MACE-MPA-0 (machine-learned potential) predicts that W5Mo4 in I4/mmm has an E_form of 0.00 eV atom⁻¹. HSE predicts that RbO4Br in Pnma has an E_form of -0.35 eV atom⁻¹. r²SCAN predicts that AsCTi2 in P63/mmc has an E_form of -1.05 eV atom⁻¹. SevenNet-0 (machine-learned potential) gives SbSeSn2Te3 in C2 an E_form of -0.23 eV atom⁻¹. GGA-PBEsol gives Li2Nb2Se3S in P3m1 an E_form of -1.21 eV atom⁻¹. GGA-PBEsol predicts that Al8Bi3P5 in Pm has an E_form of -0.24 eV atom⁻¹. DFT-LDA predicts that ZrPtNiPd3 in R3m has an E_form of -0.47 eV atom⁻¹. MACE-MPA-0 (machine-learned potential) predicts that YNi2Zn in Pmma has an E_form of -0.41 eV atom⁻¹. HSE gives Ag2Ga2SSe3 in P1 (remark: doubtful: it includes the strain energy of another functional's geometry) an E_form of -0.43 eV atom⁻¹. HSE gives SrMg2As2 in P-3m1 an E_form of -1.10 eV atom⁻¹. HSE gives ZnZr5 in P4/mmm (remark: doubtful: it includes the strain energy of another functional's geometry) an E_form of -0.05 eV atom⁻¹. GGA-PBEsol predicts that S6SeTeZn8 in Pm has an E_form of -0.72 eV atom⁻¹. rVV10 gives S2TaTe2W in P-6m2 an E_form of -0.55 eV atom⁻¹. r²SCAN predicts that Hg5Te6Zn in P31m has an E_form of -0.25 eV atom⁻¹. MS1 predicts that Al4CuNi2 in C2/m has an E_form of -0.47 eV atom⁻¹. GGA-PBEsol gives BaSr3S4 in P63/mmc an E_form of -2.07 eV atom⁻¹. PET-OMat-S (machine-learned potential) predicts that Cd5SeTe4 in Imm2 has an E_form of -0.49 eV atom⁻¹. GGA-PBEsol gives Co6Fe4GeMn in Imm2 an E_form of -0.08 eV atom⁻¹. PET-OMAD-S (machine-learned potential) predicts that As4Ba2In2Sr in C2/m has an E_form of -0.84 eV atom⁻¹. HSE predicts that half-Heusler BiGdPd (remark: doubtful: it includes the strain energy of another functional's geometry) has an E_form of -1.14 eV atom⁻¹. r²SCAN gives AuGeZn in F-43m an E_form of -0.05 eV atom⁻¹. SOGGA gives AuCaGaIn in C2/m (remark: doubtful: it includes the strain energy of another functional's geometry) an E_form of -0.58 eV atom⁻¹. r2SCAN+D4 predicts that Al3P2Sb in Imm2 (remark: doubtful: it includes the strain energy of another functional's geometry) has an E_form of -0.52 eV atom⁻¹. DFT-LDA gives Cu2Pt2RuTa in Imm2 (remark: doubtful: it includes the strain energy of another functional's geometry) an E_form of -0.10 eV atom⁻¹. GGA-PBEsol predicts that Ca2LaInSe2S2 in P2/m has an E_form of -1.67 eV atom⁻¹. HSE predicts that Al5In3 in Amm2 (remark: doubtful: it includes the strain energy of another functional's geometry) has an E_form of 0.19 eV atom⁻¹. WC predicts that KGaS2 in Pna21 (remark: doubtful: it includes the strain energy of another functional's geometry) has an E_form of -1.08 eV atom⁻¹. HSE predicts that AlAs8Ga4In2Sc in Pm has an E_form of -0.50 eV atom⁻¹. r²SCAN predicts that LiTaRuSi in F-43m has an E_form of -0.54 eV atom⁻¹. r2SCAN+D3(BJ) predicts that wadsleyite-type zinc silicate has an E_form of -2.21 eV atom⁻¹. In the lab, Zn2SiO4 (R-3) shows a formation enthalpy of -1636.7 kJ/mol (298 K). vdW-DF2 predicts that Ag2BiO2S2Sb in Imma (remark: doubtful: it includes the strain energy of another functional's geometry) has an E_form of -0.55 eV atom⁻¹. GGA-PBEsol predicts that Al5BaZn2 in Immm has an E_form of -0.16 eV atom⁻¹.